Relaxed structures from a DFT study of Ge on P's site at the B core of the 30° Shockley partial in BP (F-43m)

They can include metastable forms and reference structures, such as a clean host or a free molecule. Learned potentials proposed many of the starting structures, and made any amorphous part.

The defect in the dipole's cell (B288GeP287, charge -1), relaxed in r2SCAN:
576
Lattice="17.1489 -15.7539 0.7958 16.2748 15.7539 -0.6512 0 0 12.8304" pbc="T T T"
B 10.005 5.544 -0.211
P 10.006 7.53 -0.244
B 11.877 8.187 -0.155
B 22.994 8.189 -0.196
P 13.769 4.908 -0.102
P 19.334 4.909 -0.083
B 15.624 5.56 -0.082
B 21.172 5.572 -0.125
P 15.607 7.524 -0.094
P 21.155 7.525 -0.135
B 17.461 8.176 -0.09
P 17.466 10.139 -0.069
P 11.891 10.166 -0.139
B 13.769 10.805 -0.075
B 19.317 10.79 -0.087
P 17.543 2.288 -0.014
B 13.817 2.943 -0.048
B 19.377 2.949 -0.04
P 13.825 12.773 -0.009
P 19.342 12.752 -0.035
B 15.695 13.429 0.015
P 10.334 -0.368 0.145
P 15.791 -0.333 0.085
B 12.126 0.313 0.074
B 17.62 0.324 0.065
B 10.366 -2.344 0.241
B 21.455 -2.284 0.213
P 23.42 -5.547 0.358
B 8.578 -5.027 0.378
B 25.289 -4.861 0.442
P 8.58 -3.116 0.373
P 25.279 -2.85 0.403
P 6.719 -5.63 0.468
B 4.906 -2.349 0.573
B 27.209 -2.253 0.722
P 4.957 -0.354 0.704
B 3.175 0.331 0.787
P 32.967 -0.337 0.926
B 31.152 0.336 0.969
P 3.363 2.309 0.957
B 5.263 2.951 1.031
P 27.368 -0.282 1.085
P 5.304 4.922 1.101
B 27.6 3.026 1.228
P 27.619 4.966 1.257
B 7.187 5.551 1.256
B 9.07 8.212 1.322
P 9.143 2.239 1.43
P 25.768 2.395 1.41
P 10.962 4.898 1.425
B 23.934 5.609 1.374
P 23.923 7.547 1.38
B 11.002 2.927 1.49
B 22.139 2.973 1.507
P 16.559 4.905 1.531
P 22.103 4.928 1.467
B 12.824 5.561 1.483
B 18.405 5.56 1.521
P 12.813 7.532 1.465
P 18.386 7.52 1.509
B 14.677 8.18 1.506
B 20.231 8.173 1.481
P 14.688 10.148 1.529
P 20.231 10.127 1.498
B 16.551 10.799 1.546
P 7.673 -0.543 1.597
B 20.404 0.332 1.641
P 14.762 2.286 1.581
P 20.316 2.297 1.565
B 16.605 2.943 1.578
P 16.594 12.766 1.605
B 18.45 13.423 1.597
B 16.824 -12.771 1.746
P 13.025 -0.344 1.711
P 18.574 -0.329 1.673
P 24.075 -0.275 1.666
B 9.383 0.29 1.715
B 14.854 0.323 1.68
P 14.968 -13.433 1.753
P 16.867 -10.807 1.805
B 18.728 -10.154 1.823
P 18.745 -8.186 1.847
B 15.034 -7.53 1.843
P 15.02 -5.57 1.832
B 16.865 -4.914 1.822
P 11.288 -2.98 1.847
P 16.819 -2.95 1.777
B 13.111 -2.307 1.787
B 18.659 -2.294 1.774
B 13.186 -10.139 1.853
P 13.19 -8.185 1.871
B 20.607 -7.535 1.888
P 20.602 -5.563 1.871
B 11.319 -4.939 1.886
B 22.463 -4.901 1.929
P 22.43 -2.927 1.862
B 24.29 -2.236 1.93
P 24.353 -8.21 2.029
B 9.497 -7.563 1.968
P 9.491 -5.622 1.974
B 7.649 -2.439 1.964
B 25.763 0.537 1.985
P 26.23 -5.547 2.092
B 5.799 -4.983 2.095
P 5.811 -3.039 2.127
B 28.115 -4.921 2.251
P 28.152 -2.947 2.316
B 6.028 0.294 2.278
B 30.057 -2.315 2.394
P 2.267 -0.343 2.374
B 0.45 0.331 2.419
P 30.244 -0.334 2.558
B 28.464 0.338 2.633
P 6.213 2.258 2.627
P 28.513 2.332 2.776
B 8.13 2.867 2.941
P 8.132 4.87 2.904
B 26.699 5.617 2.882
B 24.839 3.115 2.977
P 24.84 5.015 2.972
B 10.005 5.548 2.992
P 10.004 7.54 2.961
B 23.001 8.181 3.011
P 11.96 2.273 3.141
P 23.055 2.335 3.113
P 13.767 4.906 3.106
P 19.338 4.908 3.124
B 15.623 5.559 3.126
B 21.176 5.573 3.082
P 15.607 7.524 3.113
P 21.157 7.525 3.072
B 11.876 8.19 3.054
B 17.462 8.176 3.117
P 17.47 10.14 3.138
P 11.889 10.169 3.075
B 13.765 10.808 3.135
B 19.323 10.792 3.12
B 23.092 0.355 3.217
P 17.548 2.289 3.192
B 13.812 2.94 3.161
B 19.383 2.948 3.167
P 13.809 12.776 3.2
P 19.361 12.757 3.169
B 15.683 13.43 3.224
P 17.726 -13.438 3.339
P 15.806 -0.332 3.289
P 21.304 -0.317 3.28
B 12.067 0.312 3.303
B 17.637 0.325 3.269
B 14.073 -12.761 3.384
B 19.599 -12.776 3.364
P 14.101 -10.801 3.437
P 19.65 -10.81 3.428
B 15.95 -10.147 3.42
P 15.961 -8.185 3.442
B 17.813 -7.532 3.447
P 17.801 -5.567 3.435
B 14.09 -4.919 3.436
P 14.048 -2.959 3.393
P 19.611 -2.948 3.401
B 15.88 -2.296 3.368
B 21.458 -2.281 3.422
P 10.233 -0.375 3.375
B 21.524 -10.166 3.488
P 10.426 -8.201 3.547
P 21.545 -8.189 3.508
B 12.265 -7.536 3.487
P 12.253 -5.583 3.478
B 19.654 -4.914 3.455
B 10.352 -2.331 3.454
B 23.417 -7.538 3.6
P 23.421 -5.548 3.567
B 8.554 -4.962 3.591
P 8.54 -3.002 3.589
P 25.303 -2.871 3.605
P 6.717 -5.625 3.677
B 25.296 -4.87 3.653
B 4.94 -2.352 3.777
B 27.235 -2.267 3.918
P 5.078 -0.373 3.886
B 25.799 0.531 3.873
B 3.248 0.322 3.965
P 27.477 -0.298 4.187
P 32.942 -0.337 4.155
B 31.123 0.334 4.203
P 3.376 2.303 4.156
B 5.27 2.942 4.228
P 5.309 4.918 4.304
B 27.614 3.03 4.407
P 25.792 2.389 4.476
P 27.624 4.968 4.456
B 7.189 5.55 4.461
B 9.07 8.212 4.532
P 9.117 2.229 4.646
P 10.957 4.892 4.631
B 23.933 5.61 4.607
P 23.923 7.549 4.604
B 10.99 2.918 4.697
B 22.135 2.973 4.721
P 16.56 4.906 4.738
P 22.102 4.929 4.68
B 12.821 5.557 4.69
B 18.405 5.56 4.727
P 12.812 7.53 4.672
P 18.385 7.519 4.716
B 14.677 8.179 4.712
B 20.23 8.172 4.688
P 14.69 10.146 4.735
P 20.228 10.125 4.707
P 24.179 -0.269 4.763
P 14.765 2.287 4.785
P 20.312 2.297 4.78
B 16.607 2.943 4.784
B 16.553 10.798 4.751
P 16.599 12.764 4.805
B 18.456 13.423 4.795
P 13.042 -0.343 4.9
P 18.564 -0.33 4.896
B 14.865 0.323 4.875
B 20.387 0.332 4.871
P 14.961 -13.434 4.968
B 16.82 -12.771 4.959
P 16.865 -10.806 5.015
B 18.726 -10.152 5.032
P 15.02 -5.57 5.041
B 16.864 -4.914 5.03
P 11.292 -2.981 5.048
P 16.818 -2.951 4.983
B 13.115 -2.306 4.99
B 18.657 -2.295 4.981
B 9.274 0.279 4.984
B 13.188 -10.137 5.058
P 13.191 -8.184 5.078
P 18.745 -8.185 5.055
B 15.035 -7.529 5.051
B 20.608 -7.532 5.097
P 20.604 -5.56 5.079
B 11.321 -4.939 5.088
B 22.468 -4.896 5.136
P 22.441 -2.918 5.067
B 24.313 -2.229 5.106
P 24.353 -8.21 5.237
B 9.498 -7.564 5.164
P 9.492 -5.624 5.162
P 26.227 -5.545 5.311
B 5.794 -4.987 5.307
B 7.623 -2.431 5.262
P 5.798 -3.046 5.353
B 28.109 -4.915 5.467
P 28.142 -2.937 5.542
B 30.042 -2.309 5.61
P 2.296 -0.344 5.558
B 0.478 0.331 5.608
B 5.913 0.312 5.551
P 7.613 -0.539 5.664
P 30.157 -0.324 5.794
P 6.188 2.271 5.849
B 28.312 0.36 5.875
P 28.467 2.337 5.989
P 8.127 4.872 6.114
B 26.704 5.608 6.088
B 8.12 2.876 6.152
B 24.901 2.963 6.177
P 24.872 4.934 6.175
B 10.005 5.543 6.197
P 10.007 7.528 6.165
B 22.994 8.188 6.219
P 11.969 2.276 6.344
P 23.078 2.319 6.309
P 13.769 4.908 6.313
P 19.335 4.909 6.332
B 15.624 5.56 6.333
B 21.172 5.572 6.29
P 15.607 7.525 6.321
P 21.155 7.525 6.28
B 11.877 8.188 6.259
B 17.461 8.176 6.325
P 17.466 10.139 6.346
P 11.89 10.167 6.283
B 13.769 10.806 6.338
B 19.317 10.79 6.328
B 23.221 0.371 6.396
P 17.543 2.288 6.401
B 13.817 2.943 6.367
B 19.377 2.949 6.376
P 13.825 12.774 6.398
P 19.342 12.752 6.38
B 15.695 13.429 6.422
P 17.735 -13.438 6.542
P 15.791 -0.333 6.5
P 21.374 -0.318 6.466
B 12.126 0.313 6.489
B 17.62 0.324 6.481
B 14.051 -12.768 6.595
B 19.606 -12.778 6.566
P 14.093 -10.804 6.646
P 19.653 -10.812 6.632
B 15.946 -10.15 6.628
P 15.96 -8.186 6.65
P 17.803 -5.567 6.642
B 14.086 -4.919 6.644
P 14.045 -2.958 6.602
P 19.611 -2.944 6.602
B 15.878 -2.297 6.576
B 21.456 -2.284 6.623
P 10.334 -0.368 6.56
B 21.526 -10.169 6.694
P 21.546 -8.191 6.715
B 12.263 -7.537 6.695
B 17.812 -7.532 6.655
P 12.248 -5.583 6.686
B 19.656 -4.911 6.663
B 10.367 -2.344 6.657
P 10.421 -8.199 6.754
B 23.416 -7.538 6.807
P 23.42 -5.546 6.778
B 8.578 -5.027 6.793
P 8.58 -3.116 6.789
P 25.279 -2.851 6.815
P 6.72 -5.63 6.883
B 25.289 -4.862 6.87
B 4.906 -2.349 6.988
B 27.208 -2.254 7.15
P 4.957 -0.354 7.119
B 3.175 0.331 7.202
P 32.966 -0.337 7.339
B 31.151 0.336 7.384
P 3.362 2.309 7.372
B 5.263 2.95 7.446
P 27.365 -0.284 7.509
P 5.304 4.921 7.516
B 27.598 3.026 7.643
P 27.618 4.966 7.672
B 7.186 5.551 7.67
B 9.077 8.201 7.727
P 9.143 2.24 7.845
P 25.767 2.392 7.827
P 10.962 4.899 7.838
B 23.934 5.608 7.789
P 23.923 7.547 7.795
B 11.002 2.928 7.904
B 22.142 2.967 7.92
P 16.559 4.905 7.947
P 22.105 4.925 7.881
B 12.824 5.561 7.897
B 18.405 5.56 7.936
P 12.812 7.532 7.88
P 18.386 7.52 7.925
B 14.677 8.181 7.92
B 20.231 8.173 7.896
P 14.688 10.149 7.944
P 20.231 10.127 7.913
P 7.673 -0.543 8.012
P 14.762 2.286 7.996
P 20.317 2.296 7.98
B 16.605 2.943 7.993
B 16.551 10.8 7.96
P 16.592 12.766 8.018
B 18.448 13.423 8.01
P 13.025 -0.344 8.127
P 18.575 -0.33 8.087
P 24.064 -0.27 8.068
B 9.383 0.291 8.13
B 14.855 0.323 8.096
B 20.405 0.333 8.057
P 14.967 -13.433 8.168
B 16.823 -12.771 8.161
P 16.867 -10.807 8.22
B 18.728 -10.154 8.238
P 15.021 -5.57 8.247
B 16.865 -4.914 8.237
P 16.823 -2.95 8.191
B 13.112 -2.307 8.203
B 18.666 -2.294 8.188
B 13.185 -10.139 8.268
P 13.19 -8.185 8.286
P 18.745 -8.186 8.262
B 15.035 -7.53 8.258
B 20.607 -7.535 8.304
P 20.606 -5.562 8.287
B 11.319 -4.939 8.301
B 22.466 -4.898 8.347
P 11.289 -2.98 8.263
P 22.426 -2.919 8.263
B 24.244 -2.203 8.281
P 24.353 -8.212 8.445
B 9.497 -7.564 8.383
P 9.491 -5.622 8.389
B 7.649 -2.438 8.38
B 25.757 0.533 8.405
P 26.23 -5.568 8.518
B 5.799 -4.983 8.51
P 5.811 -3.039 8.542
B 28.113 -4.919 8.672
P 28.168 -2.94 8.746
B 6.027 0.294 8.693
B 30.068 -2.317 8.799
P 2.266 -0.343 8.789
B 0.449 0.33 8.833
P 30.244 -0.334 8.972
P 6.213 2.259 9.043
B 28.468 0.347 9.05
P 28.514 2.336 9.19
P 8.132 4.87 9.319
B 26.699 5.617 9.297
B 8.13 2.868 9.356
B 24.839 3.114 9.395
P 24.84 5.013 9.388
B 10.006 5.547 9.408
P 10.005 7.537 9.377
B 23.001 8.181 9.427
P 23.056 2.331 9.53
P 13.767 4.906 9.521
P 19.339 4.908 9.539
B 15.622 5.56 9.541
B 21.178 5.57 9.496
P 15.607 7.525 9.528
P 21.158 7.524 9.487
B 11.876 8.19 9.469
B 17.461 8.177 9.532
P 11.889 10.169 9.49
B 19.323 10.793 9.535
B 23.094 0.352 9.635
P 11.96 2.275 9.556
P 17.549 2.288 9.607
B 13.812 2.94 9.576
B 19.384 2.947 9.582
P 17.469 10.141 9.553
B 13.766 10.807 9.55
P 13.811 12.776 9.615
P 19.358 12.757 9.584
B 15.683 13.429 9.639
P 15.807 -0.333 9.704
P 21.306 -0.317 9.696
B 12.067 0.313 9.718
B 17.639 0.325 9.684
P 17.725 -13.439 9.753
B 14.074 -12.759 9.799
B 19.597 -12.778 9.779
P 19.648 -10.814 9.843
B 15.951 -10.147 9.835
P 14.05 -2.959 9.808
P 19.617 -2.947 9.817
B 15.883 -2.297 9.783
B 21.464 -2.28 9.837
P 10.232 -0.375 9.79
P 14.102 -10.8 9.852
B 21.519 -10.171 9.903
P 15.962 -8.184 9.857
P 21.541 -8.198 9.923
B 12.265 -7.536 9.902
B 17.814 -7.531 9.862
P 12.253 -5.583 9.893
P 17.803 -5.566 9.85
B 14.09 -4.919 9.851
B 19.656 -4.913 9.871
B 10.351 -2.331 9.869
P 10.427 -8.201 9.962
B 23.404 -7.548 10.014
P 23.427 -5.566 9.984
B 8.553 -4.962 10.006
P 8.54 -3.002 10.004
Ge 25.313 -2.869 10.004
P 6.717 -5.625 10.092
B 25.294 -4.952 10.072
B 4.939 -2.352 10.193
B 27.307 -2.242 10.35
P 5.077 -0.373 10.301
B 25.8 0.524 10.295
B 3.247 0.321 10.38
P 27.491 -0.29 10.605
P 32.943 -0.337 10.57
B 31.124 0.333 10.618
P 3.375 2.302 10.572
B 5.27 2.942 10.643
P 5.308 4.917 10.719
B 27.614 3.031 10.822
P 25.792 2.385 10.893
P 27.624 4.968 10.871
B 7.189 5.549 10.877
P 10.956 4.894 11.048
B 23.933 5.61 11.022
P 23.923 7.548 11.019
B 9.074 8.203 10.957
P 9.117 2.23 11.062
B 10.989 2.919 11.114
B 22.136 2.97 11.138
P 22.103 4.927 11.097
B 12.822 5.557 11.105
B 18.405 5.56 11.142
P 12.812 7.529 11.087
P 18.385 7.519 11.131
B 14.677 8.179 11.128
B 20.23 8.171 11.103
P 14.69 10.147 11.15
P 20.228 10.125 11.122
P 24.173 -0.276 11.193
P 14.765 2.287 11.2
P 20.313 2.296 11.196
B 16.607 2.943 11.199
P 16.56 4.906 11.153
B 16.553 10.798 11.167
P 16.596 12.764 11.222
B 18.454 13.423 11.213
P 13.042 -0.342 11.315
P 18.565 -0.33 11.312
B 14.865 0.323 11.29
B 20.388 0.332 11.287
P 14.961 -13.434 11.383
B 16.819 -12.771 11.374
P 16.865 -10.806 11.43
B 18.726 -10.153 11.447
B 16.864 -4.914 11.445
P 16.821 -2.951 11.4
B 13.115 -2.306 11.405
B 18.662 -2.294 11.398
B 9.274 0.279 11.399
B 13.188 -10.137 11.473
P 13.192 -8.184 11.494
P 18.745 -8.184 11.471
B 15.035 -7.529 11.466
B 20.608 -7.532 11.511
P 15.021 -5.57 11.456
P 20.609 -5.558 11.493
B 11.321 -4.939 11.503
B 22.472 -4.894 11.549
P 11.292 -2.981 11.463
P 22.445 -2.911 11.495
B 9.498 -7.564 11.58
P 9.492 -5.624 11.577
B 24.27 -2.203 11.589
P 24.353 -8.213 11.652
P 26.226 -5.564 11.716
B 5.793 -4.987 11.722
B 7.623 -2.431 11.677
P 5.798 -3.046 11.768
B 28.108 -4.915 11.878
P 28.163 -2.933 11.952
B 30.052 -2.313 12.037
P 2.295 -0.344 11.974
B 0.478 0.331 12.023
B 5.912 0.312 11.967
P 7.613 -0.539 12.079
P 30.16 -0.325 12.211
B 28.32 0.37 12.286
P 6.188 2.271 12.265
P 28.471 2.342 12.404
P 8.127 4.872 12.53
B 26.704 5.608 12.503
B 8.12 2.876 12.568
B 24.9 2.964 12.592
P 24.872 4.934 12.59
P 23.077 2.321 12.734
B 23.222 0.372 12.814
P 11.969 2.276 12.759
P 21.375 -0.318 12.884
P 17.735 -13.438 12.957
B 14.053 -12.765 13.011
B 19.606 -12.779 12.981
P 19.653 -10.812 13.048
B 15.946 -10.149 13.043
P 14.045 -2.958 13.017
P 19.611 -2.944 13.027
B 15.878 -2.297 12.991
P 14.095 -10.803 13.061
B 21.526 -10.169 13.109
P 15.96 -8.186 13.065
P 21.546 -8.191 13.13
B 12.263 -7.538 13.11
B 17.812 -7.531 13.07
P 12.248 -5.583 13.102
P 17.803 -5.566 13.057
B 14.086 -4.919 13.059
B 19.657 -4.911 13.077
P 10.421 -8.199 13.17
B 23.416 -7.538 13.222
